* a-InGaZnO4 (low density, 5.24 g/cc), O atom (bonded to 1 In, 1 Ga and 1 Zn at 1.89 to 2.05 Å), defect-free, quenched sample 4: HSE06 on r²SCAN geometries (remark: such values missed their lab check; a learned potential made the glass) nuclear quadrupole coupling constant C_Q of ¹⁷O 5.00 MHz
* (2×2)-O/Ru(0001) with 1/4 ML of O at hcp sites, tetrakis(ethylmethylamido)hafnium adsorbed, 1.01 nm² cell: r²SCAN+rVV10 (remark: crowded by its periodic images) Δμ per cell on adsorption (positive for positive end outward) 0.77 e Å, work function change upon adsorption -1.39 eV, zero-point energy (ZPE) contribution to the adsorption energy 0.14 eV, ΔS_ads (harmonic, 250 °C, 1 bar) -299 J/(mol K)
* amorphous HfO2 with 6.7 OH/nm², reaction O-H* + Hf(NEtMe)4 → O-Hf(NEtMe)3* + HNEtMe (Hf(NEtMe)4 = tetrakis(ethylmethylamido)hafnium) at a full inhibitor layer of (dimethylamino)trimethylsilane (bound by SiMe3(NMe2) + H* → SiC3H9* + C2H7N; 2.5 per nm²), 1.19 nm² cell: HSE06-D3(BJ)//r²SCAN+rVV10 (remark: not checked against measurements; a surface atom is drawn up, over an unknown barrier; from a constrained structure, not a true saddle; one patch of a glass that a learned potential made; the top may be a constrained point on the way into the layer) ΔE_TS (vs. separated reactants) 0.60 eV, activation barrier from the adsorbed state 1.68 eV, shift of the transition-state energy by the inhibitor, inhibited less uninhibited surface, each at its best site 2.79 eV
* amorphous SiO2 with 4.1 OH groups/nm², Mo atom (in Cl2MoO; bonded to O and 2 Cl, and to 2 O of the surface) of the adsorbed product of the step O-H* + O-MoOCl3* → (O)2MoOCl2* + HCl (earlier: MoOCl4 binds at O-H and loses Cl as HCl), coverage 0.69 per nm²: r²SCAN on r²SCAN+rVV10 geometries (remark: one small patch, and a learned potential made the glass; the surface is metastable, as it has a lower form; the product may have lower forms; less sure, as electrons probably drifted into a level that the hole pulls down) q_Bader(Mo) with the core hole (hole charge included) 2.29 e, ΔN_Bader of the adsorbate (core-hole state minus ground state, overestimates charge transfer) 0.60
* Rh(C2H4)2/Rh(111) adsorption system: r²SCAN+rVV10//rev-vdW-DF2 (remark: the same calculation in rev-vdW-DF2 missed its lab check; the slab's lower magnetic state isn't used) formation energy referenced to solid Rh and gas-phase CH4 and H2 3.62 eV
* gaseous Rh(OAc)3, name: tris(acetato)rhodium: ωB97M-V//ωB97X-D3(BJ) Rh 4d character of the added electron's orbital in the geometry-optimised anion 84 %, O 2p character of the added electron's orbital in the geometry-optimised anion 14 %, r.m.s. radius of the attached electron's orbital in the geometry-optimised anion 1.3 Å
* hunchunite (Au2Pb), r2SCAN structure: r²SCAN + Boltzmann transport with a constant relaxation time (remark: this method missed its lab check on Hall coefficients for a constant mean free path) ordinary low-field Hall coefficient R_H at 295 K (negative for electrons) -27.8 ×10⁻¹⁰ m³/C
* tantalum monocarbide [Fm-3m], randomly placed Ru atoms on Ta sites, 12.0 per 100 lattice sites, or 24% of the Ta sites: PBEsol root mean square deviation (RMSD) of atomic positions from the lattice sites 0.11 Å, largest principal strain against the perfect crystal at equal volume (in any cell, uncertain by up to 2 points) 0.5 %
* aqueous cleavage of the Si-N bond of Si(OH)3-NHSiH3 (a cluster model of silicon nitride) by HO2⁻ (keeping its O-O bond), 3 further explicit waters, etchant at 1 mol/L, associative path: DLPNO-CCSD(T)/CBS//B3LYP-D4 plus ωB97M-V/SMD solvation (remark: this method missed its lab check; the change with temperature is unreliable; ωB97M-V's Si-N barriers are far below those from measured etch rates) log₁₀(k_TST/s⁻¹) per bond (80 °C, [etchant] = 1 M) 4.8
* H-Si(110) surface with each top Si atom singly terminated, etch step (*Si)(*SiH)2Si(OH) + H2O(g) → (*Si)(*SiH)Si(OH)2 + *SiH2 (H2O breaking the Si-Si chain bond), 1.25 nm² cell: transition-state theory on HSE06-D3(BJ)//r²SCAN+rVV10 with a ωB97M-V cluster correction (remark: r2SCAN+rVV10 missed its lab check on barriers) log10 reaction rate (s⁻¹ per free site, from gas, 1 Torr, 25 °C) -31.7, log10 reaction rate (s⁻¹ per free site, from gas, 1 Torr, 250 °C) -17.2, log10 reaction rate (s⁻¹ per free site, from gas, 1 Torr, 600 °C) -9.3, log10 of the rate constant in s⁻¹ for passage from the adsorbed state through the TS at 25 °C -27.0, log10 of the rate constant in s⁻¹ for passage from the adsorbed state through the TS at 250 °C -10.7, log10 of the rate constant in s⁻¹ for passage from the adsorbed state through the TS at 600 °C -2.0
* clean (111) surface of copper, C atom (in CO; bonded to O, and to 3 Cu of the surface) of the adsorbed product of the step Mo(CO)6 → Mo(CO)5* + CO*, coverage 1.14 per nm²: RPBE ΔSCF on r²SCAN+rVV10 geometries (remark: not checked against measurements; the product may have lower forms) C 1s core-level shift (work function of the adsorbate-free surface added) with respect to C bound to O and Mo in gaseous molybdenum hexacarbonyl -2.93 eV
* amorphous InGaO_x (In/Ga = 3/1), In atom (bonded to 5 O; 2.78 Å from the defect) at interstitial H (charge -1; as a hydroxyl; nearest metals In at 2.6 Å, Ga at 2.6 Å, In at 2.8 Å, In at 2.8 Å and In at 3.1 Å): r2SCAN (remark: not checked against measurements; a learned potential made the glass; it may ionize in a larger cell; metals trap two of the electrons, and in HSE06 such forms are almost never as stable as charge +1; includes a lasting rearrangement of the glass; without the cell's charged background, about 0.2 eV higher per unit of positive charge; with the core hole its sign may differ) initial-state chemical shift of the In 1s binding energy from its mean in the defect-free film -0.02 eV, In 1s BE shift (initial state only, same atom, defective minus pristine) 0.23 eV
* the aqueous cleavage of the Hf-O bond of Hf(OH)3-OTi(OH)3 (a cluster model of doped or mixed HfO2) by water, 3 further explicit waters, in pure water, hydrolysis: ωB97M-V/C-PCM//B3LYP-D4 (remark: this method missed its lab check; the change with temperature is unreliable; the metal has fewer neighbors than in many solids, so may react far more easily than its film; the metal may hold too few waters; ωB97M-V's barriers on metals are below measured ones; forms with a further bridge, which can be much lower, were left out) log10 k (Eyring, per bond, k in s⁻¹, 80 °C, pure water) -1.1, log10 k (Eyring, per bond, k in s⁻¹, 160 °C, pure water) 1.2
* Si–Sn bond oxidation in SiH2(OH)-SnH3 (SiGeSn model cluster) by aqueous HO2⁻, 3 further explicit waters, etchant at 1 mol/L, multistep oxidation: PBE0-D3(BJ)/SMD//B3LYP-D4 (remark: this method missed its lab check; the change with temperature is unreliable) log₁₀(k_TST/s⁻¹) per bond (80 °C, [etchant] = 1 M) 6.9
* clean (111) surface of aluminum, N atom (in C6H18HfN3; bonded to 2 C and Hf, and to Al of the surface) of the adsorbed product of the step Hf(NMe2)4 → Hf(NMe2)3* + NMe2*, coverage 0.91 per nm²: r²SCAN ΔSCF on r²SCAN+rVV10 geometries (remark: its lab check passed, but had no case like this; the product may have lower forms) N 1s core-level binding energy (CLBE, Fermi-level reference, aligned to one measured peak) 399.04 eV
* a-Al2O3 with 7.2 F atoms/nm², etch step HBr(g) → Br (on 1 Al) + H (on 1 O) (HBr splitting its H-Br bond, starting over Al and O), 1.11 nm² cell: r²SCAN+rVV10 (remark: one patch of a glass that a learned potential made; the surface is metastable, as it has a lower form) ZPE correction to the activation energy from the adsorbed state -0.05 eV, ΔZPE (separated reactants → TS) -0.01 eV, zero-point energy correction to the adsorption energy prior to reaction 0.04 eV
* Nb3Te4 [P6_3/m], r2SCAN structure: HSE06 + Boltzmann transport with a constant relaxation time (remark: the same calculation in r2SCAN missed its lab check on Hall coefficients for a constant mean free path; without dispersion, so weakly bound layers or chains may lie too far apart; a component's sign depends on the scattering that is assumed; so anisotropic that a polycrystal's value can lie far from the mean; numerically unsure, as it hardly conducts in one direction) 295 K ordinary Hall coeff. (low field, B along a, − for electrons, + for holes) -10.8 ×10⁻¹⁰ m³/C, low-field ordinary R_H (295 K, H ∥ c) -94.4 ×10⁻¹⁰ m³/C, direction-averaged ordinary low-field Hall coefficient R_H at 295 K (negative for electrons) -38.7 ×10⁻¹⁰ m³/C
* amorphous 2:3:1 indium-gallium-zinc oxide, O atom (bonded to 2 In and 1 Ga at 1.87 to 2.09 Å), defect-free, quenched sample 1: r2SCAN (remark: such values missed their lab check; a learned potential made the glass) nuclear quadrupole coupling constant C_Q of ¹⁷O 5.68 MHz, asymmetry parameter η of the electric field gradient tensor 0.38
* bare m-ZrO2(-111) surface, surface O atom (bonded to 2 Zr, and to Hf of the adsorbate; 0.1 Å above the adsorbate-free surface's top heavy atom) beside intact adsorbed Hf(NMe2)4, coverage 0.75 per nm²: HSE06 ΔSCF on r²SCAN+rVV10 geometries (remark: its lab check passed, but had no case like this) oxygen 1s ionisation energy referred to the adsorbate-free surface's vacuum level after calibration against a single measured line 534.55 eV, ΔBE(O 1s) vs. the substrate peak -0.63 eV
* TiN [Fm-3m], (113) surface, unreconstructed, vicinal to N-ended (111), lowest-energy edge termination in PBEsol at midway chemical potentials, whose least coordinated atom is N with 3 neighbours, with 0.33 fewer N atoms per period than the crystal and its terraces would have: r²SCAN+rVV10 on rescaled PBEsol geometries (remark: not checked against measurements) surface energy σ (chemical potentials midway between the pure elements' limits) 2.65 J/m2
* amorphous Si3N4 with 4.3 NH2 and 4.3 NH per nm², reaction [C2H2N3]* + MoCl5 → Cl* + [C2H2N3]MoCl4 at a full inhibitor layer of 1,2,4-triazole (bound by triazole + NH2* → C2H2N3* + NH3; 3.4 per nm²), less one molecule per cell,, 1.16 nm² cell, gas at 10 Pa: transition-state theory on optB88-vdW//r²SCAN+rVV10 (remark: not checked against measurements; its edge-sharing tetrahedra may be unusually reactive; one patch of a glass that a learned potential made; the slab has a lower form; with estimated vibrations) log10 of the first-order rate constant for reaction of the adsorbed species, in s⁻¹, at 400 °C -1.4
* the gas-phase dissociative electron attachment e⁻ + SiF2I2 → SiF2I⁻ + I: ωB97M-V//ωB97X-D3(BJ) (remark: not checked against measurements) 0 K thermochemical threshold energy 0.15 eV
* AlI3 adsorbed on the Al/Ni-terminated (110) surface of NiAl precovered with Al at 12.8 nm⁻², 0.94 nm² cell: optB88-vdW//rev-vdW-DF2 (remark: the same calculation in rev-vdW-DF2 missed its lab check on clean surfaces; it may split as it lands) E_ads − E_ads(clean surface), positive if weaker 0.09 eV
* zinc-blende boron monophosphide [F-43m], Cu in an interstitial position (Cu_i), charge +1, no free-carrier scattering, 1e20 defects/cm³, 300 K, relaxation-time approximation: HSE06 (partly with r²SCAN force constants) + T-matrix and Boltzmann transport (remark: the same calculation in r2SCAN missed its lab check on dopants that give free carriers) frequency below which phonons carry 50% of the heat 6.2 THz, cutoff phonon mean free path for 50% accumulation of κ_lat 120 nm